DFT results

Task: estimate the DFT-PBEsol result for PbCl2-type EuCl$_2$(010) surface (8.8 Å thick film).
Answer: surface energy 0.2 J/m²

Task: estimate the DFT-PBEsol result for Ti11PbAu4 in Immm (close pair).
Answer: density of states within about 0.4 eV of the Fermi level 1.065 states/eV per atom

Task: estimate the DFT (r2SCAN) result for a neutral Sn vacancy in RaB2SnO6 in R-3 (40-atom cell).
Answer: net spin moment of the cell 4 μB and largest spin moment on one atom 0.368 μB

Q: What does DFT (r2SCAN) give for Pb$_3$S$_2$I$_2$(001) surface in #12 (16.2 Å thick film)?
A: The electron affinity is 3.8 eV.

Q: What does hybrid DFT (HSE06) give for a freestanding sheet of ordered HfS$_{1.75}$Se$_{0.25}$?
A: The electron affinity is 4.9 eV.

Q: What does DFT (r2SCAN) give for Nb$_2$Ti$_2$PbBa$_3$O$_{12}$ in #107?
A: The energy of formation is -3.1 eV per atom.

Q: What does optPBE-vdW give for Cu$_5$Co$_2$(100) surface in #12 (4.1 Å thick film)?
A: The net moment is 0.5 μB per atom.

Task: estimate the DFT (r2SCAN) result for RhLa$_2$Se(11$\bar{2}$0) surface in #166 (8.2 Å thick film).
Answer: mean distance to the nearest neighbour 2.781 Å, distance between the film's outermost nuclei 6.370 Å and shortest distance between two atoms 2.672 Å